compound & space group & case & theory & remark & result \\
\hline
amorphous In-Ga-Zn oxide (In:Ga:Zn = 1:3:6) & - & O atom (neighbours Ga at 1.86 Å (which has 5 O), Zn at 1.87 Å (4 O), Zn at 1.91 Å (4 O); 2.98 Å from the defect) at an O vacancy (charge +2; the missing O was bonded to 1 Ga and 3 Zn; nearest metals Zn at 1.7 Å, Ga at 2.3 Å, Ga at 2.6 Å, Zn at 2.8 Å and Zn at 2.8 Å) & r2SCAN ΔSCF & not checked against measurements; a learned potential made the glass; includes a lasting rearrangement of the glass; without the cell's charged background, about 0.2 eV higher per unit of positive charge & ΔE_B(O 1s) with respect to the pristine-film O average -0.44 eV \\
Si(001) with an overlayer of SiO₂ (model 3) & - & O atom (bonded to 2 Si at 1.62 to 1.64 Å with an angle of 146°; 4.3 Å from the defect's centre; 0.5 Å into the amorphous SiO2 from the interface) at a Si vacancy with added 2 H (charge -1; spin moment 1 μB; 3.4 Å into the Si from the interface) in a stack & r2SCAN ΔSCF on HSE06 geometries & atoms' shifts narrowly missed their lab check; one small model of the interface; the mean of any spin-split line & O 1s core-level shift relative to the same atom in the defect-free structure -0.33 eV \\
amorphous Al2O3 on amorphous InGa3Zn2O8 & - & added O atom (bonded to 1 O at 1.47 Å, 1 Al at 1.89 Å and 1 Ga at 2.13 Å; 0.9 Å into the amorphous InGa3Zn2O8 from the interface) at interstitial O (charge 0; 0.9 Å into the amorphous InGa3Zn2O8 from the interface) in a stack & HSE06 ΔSCF & atoms' shifts narrowly missed their lab check; one small model of the interface & O 1s BE shift (reference: mean peak position inside the amorphous InGa₃Zn₂O₈, defect absent) 1.77 eV \\
a-Al₂O₃ on a-InGaZn₄O₇ & - & O atom (bonded to 2 Al at 1.77 to 1.88 Å and 1 Ga at 1.85 Å; 4.7 Å from the defect's centre; 0.5 Å into the amorphous Al2O3 from the interface) at an O vacancy (charge 0; 1.4 Å into the amorphous InGaZn4O7 from the interface) in a stack & r2SCAN ΔSCF on HSE06 geometries & atoms' shifts narrowly missed their lab check; one small model of the interface & O 1s BE shift (reference: mean peak position inside the amorphous Al₂O₃, defect absent) 0.67 eV \\
a-HfO₂ on a-SiO₂ & - & O atom (bonded to 3 Hf at 2.01 to 2.10 Å; 3.1 Å from the defect's centre; 2.7 Å into the amorphous HfO2 from the interface) at an O vacancy with added 2 H (charge -2; 1.1 Å into the amorphous HfO2 from the interface) in a stack & HSE06 ΔSCF & atoms' shifts narrowly missed their lab check; one small model of the interface & O 1s BE shift (reference: mean peak position inside the amorphous HfO₂, defect absent) -0.64 eV \\
α-cristobalite SiO2(101) with 4.9 single silanols per nm² & - & O atom (in C2H5Cl2HfO2; bonded to C and Hf; accepting an H bond from O) of the adsorbed product of the step O-HfCl3* + glycol → O-HfCl2(OCH2CH2OH)* + HCl (earlier: HfCl4 binds at O-H and loses Cl as HCl), coverage 0.61 per nm² & r2SCAN ΔSCF on r2SCAN+rVV10 geometries & not checked against measurements; the product may have lower forms & core-level O 1s binding-energy shift (relative to O bonded to H and C in gaseous glycol, a mean over 2 such atoms) -1.43 eV; initial-state part of the O 1s shift (relative to O bonded to H and C in gaseous glycol, a mean over 2 such atoms) 0.66 eV; final-state (screening) part of the O 1s shift (relative to O bonded to H and C in gaseous glycol, a mean over 2 such atoms) -2.09 eV \\
In-Ga-Zn oxide (amorphous, 1:1:4 metal atomic ratio) & - & O atom (neighbours Ga at 1.94 Å (which has 4 O), Ga at 1.94 Å (4 O), Zn at 2.06 Å (4 O), In at 2.25 Å (5 O); 3.15 Å from the defect) at an O vacancy holding two H (charge 0; as two H on metals; the missing O was bonded to 2 In and 2 Zn; nearest metals In at 2.0 Å, Zn at 2.1 Å, Zn at 2.2 Å, In at 2.9 Å and Ga at 3.1 Å) & HSE06 ΔSCF on r2SCAN geometries & not checked against measurements; a learned potential made the glass & ΔE_B(O 1s) with respect to the pristine-film O average 0.63 eV \\
amorphous SiO2 on amorphous InGaZnO4 & - & O atom (bonded to 1 Ga at 1.82 Å and 2 Zn at 2.00 to 2.05 Å; 2.6 Å from the defect's centre; 6.8 Å into the amorphous InGaZnO4 from the interface) at W on Ga's site with added H (charge +3; spin moment 1 μB; 6.8 Å into the amorphous InGaZnO4 from the interface) in a stack & r2SCAN ΔSCF on HSE06 geometries & atoms' shifts narrowly missed their lab check; one small model of the interface; the mean of any spin-split line; includes a wider rearrangement of the stack; an unsure alignment & O 1s BE shift (reference: mean peak position inside the amorphous InGaZnO₄, defect absent) 0.85 eV \\
amorphous In-Ga-Zn oxide (In:Ga:Zn = 2:1:2) & - & O atom (of a hydroxyl; neighbours Zn at 2.02 Å (which has 5 O), In at 2.33 Å (5 O), In at 2.33 Å (5 O); H at 0.991 Å; 0.99 Å from the defect) at interstitial H (charge -1; as a hydroxyl; nearest metals Zn at 2.5 Å, In at 2.7 Å, In at 2.8 Å, In at 3.0 Å and Zn at 3.1 Å) & r2SCAN ΔSCF & a learned potential made the glass; metals trap two of the electrons, and in HSE06 such forms are almost never as stable as charge +1; includes a lasting rearrangement of the glass; without the cell's charged background, about 0.2 eV higher per unit of positive charge & ΔE_B(O 1s) with respect to the pristine-film O average 0.59 eV \\
In-Ga-Zn oxide (amorphous, 3:2:1 metal atomic ratio) & - & O atom (neighbours In at 2.04 Å (which has 5 O), In at 2.07 Å (5 O), In at 2.28 Å (7 O); 3.88 Å from the defect) at an O vacancy with one H 2.9 Å away (charge -1; as H on metal; the missing O was bonded to 1 In, 1 Ga and 2 Zn; the metals nearest to the vacant site are Ga at 1.7 Å, In at 1.9 Å, Zn at 2.2 Å, Zn at 2.3 Å and In at 3.6 Å) & HSE06 ΔSCF on r2SCAN geometries & not checked against measurements; a learned potential made the glass; it may ionize in a larger cell; metals trap two of the electrons, and in HSE06 such forms are almost never as stable as charge +1; without the cell's charged background, about 0.2 eV higher per unit of positive charge & ΔE_B(O 1s) with respect to the pristine-film O average -0.84 eV \\
amorphous In-Ga oxide (In:Ga = 1:2) & - & O atom (neighbours Ga at 1.91 Å (which has 4 O), Ga at 1.95 Å (4 O), In at 2.15 Å (5 O); 1.7 Å from the defect) at an O vacancy (charge +2; the missing O was bonded to 1 In and 2 Ga; nearest metals Ga at 1.8 Å, In at 2.1 Å, Ga at 2.6 Å, Ga at 3.2 Å and In at 3.3 Å) & LAK ΔSCF on r2SCAN geometries & not checked against measurements; a learned potential made the glass; includes a lasting rearrangement of the glass; without the cell's charged background, about 0.2 eV higher per unit of positive charge & ΔE_B(O 1s) with respect to the pristine-film O average 0.53 eV \\
a-Al₂O₃ on a-SiO₂ & - & O atom (bonded to 1 Si at 1.69 Å and 2 Al at 1.87 to 1.88 Å; 2.8 Å from the defect's centre; 0.1 Å into the amorphous SiO2 from the interface) at an O vacancy with added 2 H (charge +2; 1.8 Å into the amorphous Al2O3 from the interface) in a stack & r2SCAN ΔSCF on HSE06 geometries & atoms' shifts narrowly missed their lab check; one small model of the interface; includes a wider rearrangement of the stack & O 1s core-level shift relative to the same atom in the defect-free structure 1.69 eV \\
α-beryllium oxide & - & B_Be–B_Be pair, charge -2, atom: O with 1 B at 1.40 Å and 2 Be at 1.54 to 1.58 Å, 1.4 Å from the defect & HSE06 ΔSCF on r2SCAN geometries & such values missed their lab check & O 1s core-level shift relative to the perfect crystal -2.11 eV \\
(100)-oriented orthorhombic Hf₀.₅Zr₀.₅O₂ on amorphous SiO₂ & - & O atom (bonded to 2 Hf at 2.07 to 2.39 Å and 2 Zr at 2.21 to 2.26 Å; 2.3 Å from the defect's centre; 5.4 Å into the orthorhombic Hf0.5Zr0.5O2 from the interface) at an O vacancy (charge +2; 4.5 Å into the orthorhombic Hf0.5Zr0.5O2 from the interface) in a stack & PBEsol ΔSCF on HSE06 geometries & atoms' shifts narrowly missed their lab check; one small model of the interface; the alloy is an ordered stand-in & O 1s core-level shift relative to the same atom in the defect-free structure 0.40 eV; initial-state part of the defect-induced O 1s BE shift (same atom, with vs. without the defect) 0.50 eV; ΔE_B^final(O 1s), screening term only, vs. the same atom without the defect -0.10 eV \\
amorphous In-Ga mixed oxide with a molar In-to-Ga ratio of 2:1 & - & O atom (neighbours Ga at 1.85 Å (which has 4 O), In at 2.22 Å (6 O), In at 2.33 Å (6 O), In at 2.38 Å (6 O)), defect-free quenched configuration #7 & r2SCAN ΔSCF & not checked against measurements; a learned potential made the glass & ΔE_B(O 1s) with respect to the pristine-film O average 0.54 eV \\
clean In₀.₅Ga₀.₅As(110) surface & - & O atom (bonded to As and Ga of the surface) of adsorbed atomic O, at a coverage of 0.69/nm² & PBEsol ΔSCF on r2SCAN+rVV10 geometries & not checked against measurements; the alloy is an ordered stand-in; a bond of the surface opens & XPS chemical shift of O 1s vs. O bonded to 2 H in H₂O(g) -5.03 eV \\
amorphous In-Ga-Zn oxide (In:Ga:Zn = 1:3:2) & - & O atom (neighbours Ga at 1.82 Å (which has 4 O), Ga at 1.89 Å (5 O), Zn at 1.97 Å (5 O)), defect-free, quenched sample 6 & LAK ΔSCF on r2SCAN geometries & not checked against measurements; a learned potential made the glass & ΔE_B(O 1s) with respect to the pristine-film O average 0.01 eV \\
a-Al₂O₃ on a-InGaZnO₄ & - & O atom (bonded to 3 Al at 1.75 to 1.84 Å; 3.0 Å from the defect's centre; 2.8 Å into the amorphous Al2O3 from the interface) at an O vacancy with 2 N in place of 2 O beside it (charge +6; 0.1 Å into the amorphous Al2O3 from the interface) in a stack & PBEsol ΔSCF on HSE06 geometries & atoms' shifts narrowly missed their lab check; one small model of the interface; includes a wider rearrangement of the stack; an unsure alignment; atoms move off their sites & O 1s core-level shift relative to the same atom in the defect-free structure 2.12 eV; initial-state part of the defect-induced O 1s BE shift (same atom, with vs. without the defect) 2.11 eV; ΔE_B^final(O 1s), screening term only, vs. the same atom without the defect 0.01 eV \\
orthorhombic Hf0.5Zr0.5O2 between W(001) electrodes with 6.0 more O per nm² & - & O atom (bonded to 1 Hf at 2.05 Å and 2 W at 2.07 to 2.14 Å; 0.1 Å from the defect's centre; 1.4 Å outside the electrode's outer plane that the polarization points away from) at an O vacancy (1.4 Å outside the electrode's outer plane that the polarization points away from) in a stack & r2SCAN ΔSCF & atoms' shifts narrowly missed their lab check; one small model of the interface; the stack has a lower, rebuilt form; atoms move off their sites; the defect has rebonded away from its first site; the shift's zero is unsure by a few tenths of an eV & O 1s core-level shift vs. the average line 3–5.5 Å from the metal in pristine orthorhombic Hf₀.₅Zr₀.₅O₂ -0.17 eV \\
rhombohedral lanthanum aluminate & - & V_La–Hf_Al pair, charge -2, atom: O with 1 Al at 1.81 Å, 1 Hf at 1.97 Å and 3 La at 2.71 to 2.78 Å, 2.0 Å from the defect & HSE06 ΔSCF on r2SCAN geometries & such values missed their lab check & O 1s core-level shift relative to the perfect crystal -0.15 eV \\
amorphous Al2O3 on amorphous In3GaZn2O8 & - & O atom (bonded to 2 Al at 1.73 to 1.74 Å with an angle of 138°; 4.9 Å from the defect's centre; 1.8 Å into the amorphous Al2O3 from the interface) at an O vacancy (charge +2; 2.8 Å into the amorphous In3GaZn2O8 from the interface) in a stack & r2SCAN ΔSCF on HSE06 geometries & atoms' shifts narrowly missed their lab check; one small model of the interface; includes a wider rearrangement of the stack; atoms move off their sites & O 1s BE shift (reference: mean peak position inside the amorphous Al₂O₃, defect absent) -0.45 eV \\
hydroxylated hexagonal La2O3(0001), with 10.0 OH per nm² & - & surface O atom (bonded to H and 2 La; accepting an H bond from O; 0.1 Å below the adsorbate-free surface's top heavy atom) beside reacted SiH2I2 (split into H2ISi (on O) and I (on La)), coverage 0.83 per nm² & r2SCAN ΔSCF on r2SCAN+rVV10 geometries & its lab check passed, but had no case like this; one of several forms of this termination; the surface is metastable, as it has a lower form; the substrate's O line converged slowly; other products may be lower; a little less sure, as it converged slowly & O 1s relative binding energy (substrate line set to zero) 2.35 eV; O 1s XPS shift due to final-state effects, measured from the substrate's own peak 1.37 eV \\
monoclinic ZrO₂(010) slab contacted on both sides by TiN(001), with a surplus of 5.5 O atoms nm⁻² & - & O atom (bonded to 2 Ti at 1.94 to 2.07 Å and 1 Zr at 2.01 Å; 2.7 Å from the defect's centre; 1.7 Å into the monoclinic ZrO2(010) from the electrode's outer plane) at F on O's site (2.0 Å into the monoclinic ZrO2(010) from the electrode's outer plane) in a stack & PBEsol ΔSCF on r2SCAN geometries & atoms' shifts narrowly missed their lab check; one small model of the interface; the shift's zero is unsure by a few tenths of an eV & O 1s binding energy minus its mean over atoms 3 to 5.5 Å from the metal in monoclinic ZrO₂(010) without the defect -0.62 eV; O 1s core-level shift in the initial-state approximation, referenced to the average over sites 3–5.5 Å from the metal in defect-free m-ZrO₂(010) 0.00 eV; final-state (screening) component of the O 1s binding-energy shift with respect to the mean peak position 3–5.5 Å from the metal in monoclinic ZrO₂(010) without the defect -0.62 eV \\
In-Ga-Zn oxide (amorphous, 3:1:2 metal atomic ratio) & - & O atom (neighbours Ga at 1.83 Å (which has 4 O), Ga at 1.96 Å (4 O), In at 2.16 Å (4 O); 2.37 Å from the defect) at interstitial H (charge -1; as H on metal; nearest metals Ga at 1.7 Å, In at 1.9 Å, In at 2.3 Å, Zn at 3.2 Å and Ga at 3.5 Å) & HSE06 ΔSCF on r2SCAN geometries & not checked against measurements; a learned potential made the glass; usually not the lowest form at this charge; without the cell's charged background, about 0.2 eV higher per unit of positive charge & ΔE_B(O 1s) with respect to the pristine-film O average 0.32 eV \\
In-Ga-Zn oxide (amorphous, 3:1:1 metal atomic ratio) & - & O atom (neighbours Ga at 1.86 Å (which has 4 O), Zn at 1.92 Å (4 O), In at 2.09 Å (6 O); 2.47 Å from the defect) at an O vacancy holding two H (charge 0; as two H on metals; the missing O was bonded to 1 In and 2 Ga; nearest metals Ga at 2.0 Å, Ga at 2.2 Å, In at 2.7 Å, In at 3.4 Å and In at 3.6 Å) & LAK ΔSCF on r2SCAN geometries & not checked against measurements; a learned potential made the glass & ΔE_B(O 1s) with respect to the pristine-film O average -0.24 eV \\
hydroxylated monoclinic (1̄11) HfO₂ with surface densities of 2.3 × 10¹⁴ cm⁻² terminal OH, 2.3 × 10¹⁴ cm⁻² bridging OH and 2.3 × 10¹⁴ cm⁻² H₂O & - & O atom (bonded to C, and to Hf of the surface; accepting an H bond from O) of intact adsorbed acetylacetone (enol), at a coverage of 0.76/nm² & HSE06 ΔSCF on r2SCAN+rVV10 geometries & not checked against measurements; at best metastable, as a reacted form is lower & ΔBE(O 1s) relative to gas-phase acacH (O bonded to C) 0.21 eV \\
monoclinic zirconia & P2₁/c & Hᵢ–Ca_Zr pair, charge -1, atom: O with 3 Zr at 2.10 to 2.21 Å and 1 Ca at 2.29 Å, 2.3 Å from the defect & HSE06 ΔSCF on r2SCAN geometries & such values missed their lab check & O 1s binding energy shift with respect to the corresponding site in the pristine bulk -0.63 eV; ΔE_B(O 1s) relative to the perfect-crystal O site average -0.38 eV \\
amorphous In-Ga-Zn oxide (In:Ga:Zn = 1:4:1) & - & O atom (neighbours Ga at 1.79 Å (which has 3 O), Zn at 1.92 Å (4 O), In at 2.22 Å (6 O); 2.28 Å from the defect) at an O vacancy holding one H (charge +1; as H on metal; the missing O was bonded to 1 In, 1 Ga and 1 Zn; nearest metals Ga at 1.9 Å, In at 2.1 Å, Zn at 2.2 Å, Ga at 3.5 Å and Zn at 3.6 Å) & LAK ΔSCF on r2SCAN geometries & not checked against measurements; a learned potential made the glass; without the cell's charged background, about 0.2 eV higher per unit of positive charge & ΔE_B(O 1s) with respect to the pristine-film O average -0.55 eV \\
amorphous HfO₂ sandwiched between W(110) electrodes with 6.2 additional O atoms/nm² & - & O atom (bonded to 2 W at 2.14 to 2.15 Å and 2 Hf at 2.26 to 2.40 Å; 3.1 Å from the defect's centre; 1.5 Å into the amorphous HfO2 from the electrode's outer plane) at N on O's site (1.3 Å outside the electrode's outer plane) in a stack & LAK ΔSCF on r2SCAN geometries & atoms' shifts narrowly missed their lab check; one small model of the interface; the stack has a lower, rebuilt form & O 1s core-level shift relative to the same atom in the defect-free structure 0.17 eV \\
Hf0.5Zr0.5O2/SiO2 on Si(001) & - & O atom (bonded to 2 Si at 1.67 Å with an angle of 164°; 2.7 Å from the defect's centre; 2.8 Å into the amorphous SiO2 from the Si/SiO2 interface at the channel's lower face) at interstitial H (charge +1; 2.8 Å into the amorphous SiO2 from the SiO2/Hf0.5Zr0.5O2 interface nearest the channel's lower face) in a stack & r2SCAN ΔSCF on HSE06 geometries & atoms' shifts narrowly missed their lab check; one small model of the interface & O 1s binding energy shift with respect to the average peak position within the amorphous SiO₂ on top of the channel without the defect 0.86 eV \\
a-ZrO₂ on a-Al₂O₃ & - & O atom (bonded to 1 Al at 1.76 Å and 2 Zr at 2.00 to 2.39 Å; 2.1 Å from the defect's centre; 0.4 Å into the amorphous ZrO2 from the interface) at an O vacancy (charge +1; spin moment 1 μB; 0.5 Å into the amorphous Al2O3 from the interface) in a stack & PBEsol ΔSCF on HSE06 geometries & atoms' shifts narrowly missed their lab check; one small model of the interface; the mean of any spin-split line & O 1s BE shift (reference: mean peak position inside the amorphous ZrO₂, defect absent) 0.78 eV \\
amorphous Al₂O₃ film with TaN(001) top and bottom electrodes and 4.8 × 10¹⁴ cm⁻² of extra oxygen & - & O atom (bonded to 3 Al at 1.80 to 1.82 Å; 5.2 Å from the defect's centre; 3.8 Å into the amorphous Al2O3 from the electrode's outer plane) at an O vacancy (2.0 Å into the amorphous Al2O3 from the electrode's outer plane) in a stack & r2SCAN ΔSCF & atoms' shifts narrowly missed their lab check; one small model of the interface; the stack has a lower, rebuilt form; includes a wider rearrangement of the stack; the shift's zero is unsure by a few tenths of an eV & ΔBE(O 1s) vs. the defect-free a-Al₂O₃ average at 3–5.5 Å from the metal 0.37 eV \\